First-principles data

- MoO2Br adsorbed on Si-terminated hexagonal MoSi2(10-11): r²SCAN+rVV10//rev-vdW-DF2 (remark: the same calculation in rev-vdW-DF2 missed its lab check on binding energies) harmonic Gibbs free energy of adsorption at 10 Pa and 200 °C -3.65 eV, harmonic Gibbs free energy of adsorption at 10 Pa and 300 °C -3.34 eV, harmonic Gibbs free energy of adsorption at 10 Pa and 400 °C -3.04 eV
- HF adsorbed on the Si-terminated NbSi2(10-12) surface: RPBE//rev-vdW-DF2 (remark: the same calculation in rev-vdW-DF2 missed its lab check on binding energies) harmonic Gibbs free energy of adsorption at 10 Pa and 200 °C 0.87 eV, harmonic Gibbs free energy of adsorption at 10 Pa and 300 °C 1.06 eV, harmonic Gibbs free energy of adsorption at 10 Pa and 400 °C 1.25 eV
- SiH3I adsorbed on the Si-terminated CoSi2(111) surface: optB88-vdW//rev-vdW-DF2 (remark: the same calculation in rev-vdW-DF2 missed its lab check on binding energies) harmonic Gibbs free energy of adsorption at 10 Pa and 200 °C 0.69 eV, harmonic Gibbs free energy of adsorption at 10 Pa and 300 °C 0.92 eV, harmonic Gibbs free energy of adsorption at 10 Pa and 400 °C 1.14 eV
- AlH(CH3)2 on the Al/Rh-terminated (110) surface of RhAl: rev-vdW-DF2 (remark: this method missed its lab check on binding energies; a bond is so stretched that an adsorbate may be little more than its pieces) harmonic Gibbs free energy of adsorption at 10 Pa and 200 °C -1.16 eV, harmonic Gibbs free energy of adsorption at 10 Pa and 300 °C -0.91 eV, harmonic Gibbs free energy of adsorption at 10 Pa and 400 °C -0.66 eV
- CH4 on Mo(321): rev-vdW-DF2 (remark: this method missed its lab check on binding energies) harmonic Gibbs free energy of adsorption at 10 Pa and 200 °C 0.70 eV, harmonic Gibbs free energy of adsorption at 10 Pa and 300 °C 0.88 eV, harmonic Gibbs free energy of adsorption at 10 Pa and 400 °C 1.06 eV
- surface-bound Al(2,4-pentanedionate)I2 on CoAl (110), Al/Co-terminated, acac: acetylacetonate: r²SCAN+rVV10//rev-vdW-DF2 (remark: the same calculation in rev-vdW-DF2 missed its lab check on binding energies; an adsorbate has partly split; some starts fell apart, so it may be short-lived; the slab's lower magnetic state isn't used) harmonic Gibbs free energy of adsorption at 10 Pa and 200 °C -2.30 eV, harmonic Gibbs free energy of adsorption at 10 Pa and 300 °C -2.01 eV, harmonic Gibbs free energy of adsorption at 10 Pa and 400 °C -1.73 eV
- HI adsorbate on Si-terminated RhSi(011) with the MnP structure (lattice axes b < a < c): optB88-vdW//rev-vdW-DF2 (remark: the same calculation in rev-vdW-DF2 missed its lab check on binding energies; some starts fell apart, so it may be short-lived) harmonic Gibbs free energy of adsorption at 10 Pa and 200 °C 0.57 eV, harmonic Gibbs free energy of adsorption at 10 Pa and 300 °C 0.78 eV, harmonic Gibbs free energy of adsorption at 10 Pa and 400 °C 0.99 eV
- H2 on the Al/Sc-terminated (111) surface of Al3Sc: optB88-vdW//rev-vdW-DF2 (remark: the same calculation in rev-vdW-DF2 missed its lab check on binding energies) harmonic Gibbs free energy of adsorption at 10 Pa and 200 °C 0.67 eV, harmonic Gibbs free energy of adsorption at 10 Pa and 300 °C 0.85 eV, harmonic Gibbs free energy of adsorption at 10 Pa and 400 °C 1.03 eV
- CH2C(OH)CHCO on Ru(0001): r²SCAN+rVV10//rev-vdW-DF2 (remark: the same calculation in rev-vdW-DF2 missed its lab check on binding energies) harmonic Gibbs free energy of adsorption at 10 Pa and 200 °C -2.47 eV, harmonic Gibbs free energy of adsorption at 10 Pa and 300 °C -2.15 eV, harmonic Gibbs free energy of adsorption at 10 Pa and 400 °C -1.83 eV
- cyclo[CH2CH2CH2CH2CH2CH2CHCH]* on Pt(111): r²SCAN+rVV10//rev-vdW-DF2 (remark: the same calculation in rev-vdW-DF2 missed its lab check on binding energies) harmonic Gibbs free energy of adsorption at 10 Pa and 200 °C -0.76 eV, harmonic Gibbs free energy of adsorption at 10 Pa and 300 °C -0.48 eV, harmonic Gibbs free energy of adsorption at 10 Pa and 400 °C -0.19 eV
- adsorbed Cl atom on the Si-terminated TiSi(210) surface (b < c < a): optB88-vdW//rev-vdW-DF2 (remark: the same calculation in rev-vdW-DF2 missed its lab check on binding energies) harmonic Gibbs free energy of adsorption at 10 Pa and 200 °C -2.79 eV, harmonic Gibbs free energy of adsorption at 10 Pa and 300 °C -2.59 eV, harmonic Gibbs free energy of adsorption at 10 Pa and 400 °C -2.39 eV
- MoO2I2 adsorbed on the Si-terminated Mo5Si3(110) surface: r²SCAN+rVV10//rev-vdW-DF2 (remark: the same calculation in rev-vdW-DF2 missed its lab check on binding energies) harmonic Gibbs free energy of adsorption at 10 Pa and 200 °C -2.27 eV, harmonic Gibbs free energy of adsorption at 10 Pa and 300 °C -1.97 eV, harmonic Gibbs free energy of adsorption at 10 Pa and 400 °C -1.68 eV
- RuF5 adsorbed on the Al-terminated RuAl(100) surface: r²SCAN+rVV10//rev-vdW-DF2 (remark: the same calculation in rev-vdW-DF2 missed its lab check on binding energies) harmonic Gibbs free energy of adsorption at 10 Pa and 200 °C -7.74 eV, harmonic Gibbs free energy of adsorption at 10 Pa and 300 °C -7.45 eV, harmonic Gibbs free energy of adsorption at 10 Pa and 400 °C -7.16 eV
- Hacac adsorbed on Al/Ir-terminated IrAl(110), Hacac: acetylacetone (enol): optB88-vdW//rev-vdW-DF2 (remark: the same calculation in rev-vdW-DF2 missed its lab check on binding energies) harmonic Gibbs free energy of adsorption at 10 Pa and 200 °C 0.01 eV, harmonic Gibbs free energy of adsorption at 10 Pa and 300 °C 0.33 eV, harmonic Gibbs free energy of adsorption at 10 Pa and 400 °C 0.64 eV
- H2O on Cu(111): rev-vdW-DF2 (remark: this method missed its lab check on binding energies) harmonic Gibbs free energy of adsorption at 10 Pa and 200 °C 0.70 eV, harmonic Gibbs free energy of adsorption at 10 Pa and 300 °C 0.89 eV, harmonic Gibbs free energy of adsorption at 10 Pa and 400 °C 1.08 eV
- WOF3 adsorbed on W(110): RPBE//rev-vdW-DF2 (remark: the same calculation in rev-vdW-DF2 missed its lab check on binding energies) harmonic Gibbs free energy of adsorption at 10 Pa and 200 °C -1.76 eV, harmonic Gibbs free energy of adsorption at 10 Pa and 300 °C -1.46 eV, harmonic Gibbs free energy of adsorption at 10 Pa and 400 °C -1.15 eV